Simulation summary

* cubic diamond (carbon), -2% uniaxial strain along [001]: vdW-DF-cx min. optical phonon freq. at Γ (imag. as negative) 1324 cm^-1
* ScAlO3 (R-3c): DFT-r2SCAN min. optical phonon freq. at Γ (imag. as negative) -202.8 cm^-1
* Al5 N7 W2 (P-6m2, #187): PET-OMat-S (machine-learned potential) min. optical phonon freq. at Γ (imag. as negative) -186.0 cm^-1
* germanous oxide (P4/nmm, #129), at 1.5 GPa: rev-vdW-DF2 min. optical phonon freq. at Γ (imag. as negative) 116.8 cm^-1
* low quartz (silicon(IV) oxide): DFT-PBEsol min. optical phonon freq. at Γ (imag. as negative) 121.8 cm^-1
* In2 N1 Sb1 (P-4m2, #115): PET-OMAD-S (machine-learned potential) min. optical phonon freq. at Γ (imag. as negative) 69.91 cm^-1
* Mg6 Se1 Te5 (P-3m1, #164): PET-MAD-S 1.6 (machine-learned potential) min. optical phonon freq. at Γ (imag. as negative) 39.27 cm^-1
* ordered Zr0.5Ti0.5O2 (C2/m, #12), +0.75% biaxial strain in the (010) plane: DFT-PBEsol min. optical phonon freq. at Γ (imag. as negative) 108.9 cm^-1
* As1 In5 N2 P2 (I-4m2, #119): DFT-PBEsol min. optical phonon freq. at Γ (imag. as negative) 37.86 cm^-1
* Re1 S1 Se1, freestanding sheet: DFT-PBEsol min. optical phonon freq. at Γ (imag. as negative) 152.6 cm^-1
* Se4 Sn1 Zr1 (P-3m1, #164), on the lattice of ZrSnS4: DFT (LDA) min. optical phonon freq. at Γ (imag. as negative) 46.43 cm^-1
* Cd2 Cr1 Ni1 Pt2 (R3m, #160): PET-OMat-S (machine-learned potential) (remark: not the ground state) min. optical phonon freq. at Γ (imag. as negative) 26.55 cm^-1